According to r2SCAN, from the optical spectrum, N22 Nb3 Si8 Ti2 W5 (space group P6̄m2) has a free-carrier plasma energy of 1.64 eV.
At the r2SCAN, from the optical spectrum level, Cu1 P5 S3 Y8 (space group P6₃/mmc) shows a free-carrier plasma energy of 3.56 eV.